Calculated properties

Task: estimate the rev-vdW-DF2 result for the step in which adsorbed IrF6 and adsorbed B react to give adsorbed IrF5 and adsorbed BF on Ir(111) (remark: this method missed its lab check; the saddle is only one stage's, and another may be higher; DFT didn't follow the whole path).
Answer: barrier height from the separately adsorbed reactants 0.41 eV